First-principles data

Crystal & Symmetry & Functional & Remark & Formation energy from the elements [eV per atom] \\
\hline
GePt5 & C2/m, no. 12 & WC & doubtful: it includes the strain energy of another functional's geometry & -0.18 \\